Simulation summary

With PBEsol on HSE06 geometries, we obtain for an osmium substitutional on indium (OsIn) in cubic In₂O₃ (charge +2, spin 3/2, on the In site with 6 O at a mean 2.18 Å, about S6 symmetry, nucleus: In with 6 O at 2.10 to 2.33 Å, 3.37 Å from the atom with the most spin, mean of 6 alike) a CQ(¹¹⁵In) of 169 MHz and a Voronoi atomic spin population ρ of 0.018 electrons.